| Crystal | System | Theory | Remark | ¹¹⁵In quadrupolar coupling constant C_Q [MHz] |
|---|---|---|---|---|
| low-density amorphous structure of InGaZnO<sub>4</sub> at 5.24 grams per cubic centimetre | In atom (bonded to 5 O; 3.30 Å from the defect) at interstitial H (charge -1; as H on metal; nearest metals In at 1.8 Å, In at 2.8 Å, Ga at 3.0 Å, Zn at 3.2 Å and In at 3.3 Å) | LAK on r²SCAN geometries | such values missed their lab check, which had only other elements; a learned potential made the glass; usually not the lowest form at this charge; includes a lasting rearrangement of the glass | -143 |